Computed values

O3 adsorbed on the clean anatase TiO2(001) surface, 0.78 intact molecules per nm² | r2SCAN+rVV10 (remark: the real surface's reconstruction is left out; the surface is metastable, as it has a lower form; at best metastable, as a reacted form is lower in r2SCAN+rVV10; a bond of the surface opens) | shortest O(adsorbate)-Ti(surface) bond length 1.86 Å | d(O_ads–O_surf), shortest 1.45 Å | largest O-O bond length change upon adsorption 0.185 Å